DFT results

We ran LDA on the Cd$_2$HgS$_2$Te(100) surface [I$\bar{4}$m2] (film 6.5 angstroms in thickness) and found that its ionization energy is 5.48 eV. When the HgZn$_2$Te$_3$(100) surface [I$\bar{4}$m2] (film 6.6 angstroms in thickness) is calculated with HSE12, the ionization energy is 5.66 eV.